{"compound": "gaseous GeMe3(CH2Ph)", "system": "name: (benzyl)trimethylgermane", "method": "G0W0@ωB97X-D3(BJ)//ωB97X-D3(BJ)", "remark": "not checked against measurements", "negative of the energy of occupied level 17 relative to vacuum, counted from the highest, degenerate levels grouped [eV]": 21.5, "negative of the energy of occupied level 18 relative to vacuum, counted from the highest, degenerate levels grouped [eV]": 21.9, "negative of the energy of occupied level 19 relative to vacuum, counted from the highest, degenerate levels grouped [eV]": 22.8, "negative of the energy of occupied level 20 relative to vacuum, counted from the highest, degenerate levels grouped [eV]": 23.3, "negative of the energy of occupied level 21 relative to vacuum, counted from the highest, degenerate levels grouped [eV]": 24.0, "negative of the energy of occupied level 22 relative to vacuum, counted from the highest, degenerate levels grouped [eV]": 26.3}